Ni2AgCuIn2 in P3m1 | PBEsol+DMFT | highest long-lived on-site d-electron moment in the paramagnetic (PM) phase 0.086 Bohr magnetons | maximum equal-time d-shell moment 0.949 Bohr magnetons | ratio of the quasiparticle effective mass to the band mass 1.282
FeNiSe in No. 164 | PBEsol+DMFT | highest long-lived on-site d-electron moment in the paramagnetic (PM) phase 2.446 Bohr magnetons | maximum equal-time d-shell moment 2.688 Bohr magnetons
CoPt2Ni9 in No. 164, -0.5% isotropic strain within the (0001) plane | PBEsol+DMFT | highest long-lived on-site d-electron moment in the paramagnetic (PM) phase 1.616 Bohr magnetons | maximum equal-time d-shell moment 1.883 Bohr magnetons
HfZrIr2Co2In2 in No. 115, -2.4% equibiaxial strain in (001), other strain components zero | PBEsol+DMFT | highest long-lived on-site d-electron moment in the paramagnetic (PM) phase 0.720 Bohr magnetons | maximum equal-time d-shell moment 1.517 Bohr magnetons | ratio of the quasiparticle effective mass to the band mass 2.211
FeCo3Ni in Pmm2 | PBEsol+DMFT (remark: not the ground state) | highest long-lived on-site d-electron moment in the paramagnetic (PM) phase 1.458 Bohr magnetons | maximum equal-time d-shell moment 2.238 Bohr magnetons | ratio of the quasiparticle effective mass to the band mass 2.272
PdCo2Pt5Ni2 in No. 10 | PBEsol+DMFT | highest long-lived on-site d-electron moment in the paramagnetic (PM) phase 1.314 Bohr magnetons | maximum equal-time d-shell moment 1.813 Bohr magnetons | ratio of the quasiparticle effective mass to the band mass 2.266
Co2NiGa in No. 123 | PBEsol+DMFT | highest long-lived on-site d-electron moment in the paramagnetic (PM) phase 0.982 Bohr magnetons | maximum equal-time d-shell moment 1.635 Bohr magnetons | ratio of the quasiparticle effective mass to the band mass 2.636
AlTi2C in No. 65 | PBEsol+DMFT | highest long-lived on-site d-electron moment in the paramagnetic (PM) phase 0.186 Bohr magnetons | maximum equal-time d-shell moment 1.609 Bohr magnetons | ratio of the quasiparticle effective mass to the band mass 1.200
RbIn2TiCl6 in No. 146, +1.5% isotropic strain within the (0001) plane | PBEsol+DMFT | highest long-lived on-site d-electron moment in the paramagnetic (PM) phase 0.990 Bohr magnetons | maximum equal-time d-shell moment 1.386 Bohr magnetons
VHf3S4Te4 in No. 156, [11-20], [0001] shear strain component = +2.4% | PBEsol+DMFT | highest long-lived on-site d-electron moment in the paramagnetic (PM) phase 1.239 Bohr magnetons | maximum equal-time d-shell moment 2.216 Bohr magnetons | ratio of the quasiparticle effective mass to the band mass 2.080
Mn2Rh3Bi in P-3m1 | PBEsol+DMFT | highest long-lived on-site d-electron moment in the paramagnetic (PM) phase 3.963 Bohr magnetons | maximum equal-time d-shell moment 4.059 Bohr magnetons
TaTiMn4B2 in No. 38, +2.4% uniaxial deformation along [100] | PBEsol+DMFT | highest long-lived on-site d-electron moment in the paramagnetic (PM) phase 0.456 Bohr magnetons | maximum equal-time d-shell moment 1.976 Bohr magnetons | ratio of the quasiparticle effective mass to the band mass 1.470
FeGa in Pm-3m, on the lattice of AgGa | PBEsol+DMFT | highest long-lived on-site d-electron moment in the paramagnetic (PM) phase 2.444 Bohr magnetons | maximum equal-time d-shell moment 2.671 Bohr magnetons
V2Mo3 in No. 166 | PBEsol+DMFT | highest long-lived on-site d-electron moment in the paramagnetic (PM) phase 0.131 Bohr magnetons | maximum equal-time d-shell moment 1.834 Bohr magnetons | ratio of the quasiparticle effective mass to the band mass 1.174
Fe2P2O7 in No. 12 | PBEsol+DMFT | highest long-lived on-site d-electron moment in the paramagnetic (PM) phase 3.875 Bohr magnetons | maximum equal-time d-shell moment 3.892 Bohr magnetons
TcPdO4 in No. 14, +1.5% isotropic strain within the (001) plane | PBEsol+DMFT | highest long-lived on-site d-electron moment in the paramagnetic (PM) phase 0.577 Bohr magnetons | maximum equal-time d-shell moment 1.811 Bohr magnetons | ratio of the quasiparticle effective mass to the band mass 1.546